Simulation summary

crystal & space group & theory & mean distance from Si to its 9 nearest neighbours [Å] & mean distance from Ge to its 9 nearest neighbours [Å] \\
\hline
Sr$_{4}$Mg$_{4}$Si$_{3}$Ge & Pm, monoclinic & r²SCAN & 3.102 & 3.108 \\